K2Ag4Te2Se [C2/m]; hybrid DFT (HSE06); computed smallest direct gap: 0.56 eV; computed band gap in the presence of spin-orbit coupling: 0.50 eV
alpha-tin(II) tungstate; r2SCANh; computed smallest direct gap: 2.21 eV; density ρ: 7.40 g/cm^3 [experiment: SnWO4 (β, cubic, P213): band gap = 2.6 eV]
SrLa2CuO5 [Pnnm]; DFT (r2SCAN); computed smallest direct gap: 1.20 eV
Na2CoAlO4 [R-3m]; hybrid DFT (HSE06); computed smallest direct gap: 4.48 eV